Compound & Symmetry & System & Method & Remark & Result \\
\hline
indium monophosphide & - & - & r²SCAN+rVV10 & - & donor level depth EC − ED (hydrogenic model) 6.8 meV; donor Bohr radius 84.1 Å; ε_static (point-charge screening) 12.5 \\
rhombohedral Pb₂₁IrV₆O₂₈(PO₄)₇ & #146 & - & r²SCAN+rVV10 & - & calculated density 7.64 g cm⁻³; E_compound − E_competing phases 44 meV/atom; energy of cohesion 5.13 eV per atom \\
hexagonal CsIr₂Al₉ & #191 & - & r²SCAN & - & B0 83 GPa \\
rhombohedral Sc₃In₂N₂ & #166 & - & r²SCAN & - & V/N 16 A^3/atom \\
tetragonal Ba₃RuO₅ & #123 & - & r²SCAN & - & Wulff-shape surface energy Σγ_hkl A_hkl/ΣA_hkl 0.62 J/m²; largest {hkl} Wulff area fraction 44 %; equilibrium morphology flatness 1.44; Wulff shape elongation 1; E_f of a 5 nm nanoparticle -2.306 eV per atom \\
trigonal KHf₂SbS₆ & #162 & - & r²SCAN & - & calculated density 4.16 g cm⁻³; energy of cohesion 4.83 eV per atom \\
tetragonal PdCu₂Zn & #123 & - & r²SCAN & - & heat of formation -0.3 eV per atom \\
cubic KBaSnTaO₆ & #216 & (110) face & r²SCAN & - & surface energy 1.4 J/m² \\
monoclinic silver chromium thiophosphate & #13 & - & r²SCAN+rVV10 & - & heat of formation -0.5 eV per atom \\
hexagonal ditungsten trinitride & #193 & (101̄2) face & r²SCAN & - & WF 4.7 eV \\
tetragonal Ca₃SnTe₅ & #119 & - & r²SCAN & - & heat of formation -1.3 eV per atom \\
CuInSeS & I212121 & (012) surface & r²SCAN & - & H₂ adsorption energy ΔE_ads in the molecular state from r2SCAN -0.05 eV \\
monoclinic Ni₁₉FeO₂₀ & #15 & - & r²SCAN+U & - & V/N 9 A^3/atom \\
orthorhombic ScSnS₂Br & #62 & - & derived from HSE06, and from the study of doping limits (r²SCAN+rVV10, against HSE06's band edges) & - & energy span from the hole-doping limit to the electron-doping limit 0.51 eV \\
rhombohedral CuGe₆Te₇ & #146 & - & r²SCAN+rVV10 & - & total magnetic moment per atom 0.0 Bohr magnetons per atom \\
cubic KBa₁₆Bi₇In₇IO₄₈ & #216 & - & r²SCANh & - & V/N 15 A^3/atom \\
trigonal HfBe₂C₂ & #164 & - & HSE & - & V/N 9 A^3/atom \\
monoclinic Y₁₂Ta₂WTcO₂₈ & #3 & - & r²SCAN & - & maximum local magnetic moment 1.70 μB; saturation magnetisation μ_0M_s 0.00 T; min(E_non-FM) − EFM -3 meV per magnetic atom \\
monoclinic Bi₂Zr₅O₁₃ & #14 & - & GGA-PBEsol & - & total magnetic moment per atom 0.0 Bohr magnetons per atom \\
monoclinic LuAu₃O₆ & #12 & - & DD-r²SCANH with spin-orbit coupling & - & computed band gap 2.6 eV \\
rock-salt manganese mononitride & - & (210) face & r²SCAN & - & WF 3.9 eV \\
AgMgGaTe3 & Cm & (100) surface & r²SCAN+rVV10 & may be polar & surface energy 0.5 J/m² \\
RuIn15Sb16 & I-4m2 & - & r²SCAN+rVV10 & - & calculated density 5.76 g cm⁻³; E_compound − E_competing phases 74 meV/atom; energy of cohesion 2.98 eV per atom; density of states at the Fermi level 0.19 per eV per atom \\
orthorhombic lutetium molybdate & - & - & r²SCAN & - & heat of formation -2.7 eV per atom \\
monoclinic CaMg₂AsP & #11 & - & r²SCAN & - & V/N 22 A^3/atom \\
K12Hg2BiTe5 & R3m & - & HSE & - & computed band gap 1.6 eV \\
Ba5Sc2Ti2O11F2 & I4/mmm & - & r²SCAN & - & total magnetic moment per atom 0.0 Bohr magnetons per atom \\
orthorhombic Pd₅AuSn₂ & #55 & - & r²SCAN & - & B0 159 GPa \\
triclinic Na₂₂Sb₇S₃₁ & #1 & (11̄1) face & r²SCAN & perhaps lowered by a distortion & surface energy 0.3 J/m² \\
hexagonal Sr₂La₃Ge₃ & #193 & (112̄1) face & r²SCAN & perhaps lowered by a distortion & surface energy 0.8 J/m² \\
tetragonal KGdRu₃GeSi₂ & #129 & - & r²SCAN & the magnetic order is undecided & total magnetic moment per atom 0.9 Bohr magnetons per atom \\
tetragonal Ta₃Re₂ & #139 & - & r²SCAN & - & total magnetic moment per atom 0.0 Bohr magnetons per atom \\